DFT results

- tetragonal Au3 Ge1 (I4/mmm): r2SCAN (remark: without LO-TO splitting) highest zone-center phonon frequency 126 cm⁻¹
- triclinic C14H16Cu2N8S4 (P-1), pressurized to 1 GPa: r²SCAN+D3(BJ) (remark: without LO-TO splitting) highest zone-center phonon frequency 3608 cm⁻¹